cinnabar-type mercury(II) selenide (P3<sub>2</sub>21) / r2SCAN+D4 / ρ<sub>calc</sub> 8.68 g/cm³ / energy relative to competing phases -157 meV per atom [measured: HgSe (sphalerite, F-43m): density 8.25 g/cm³]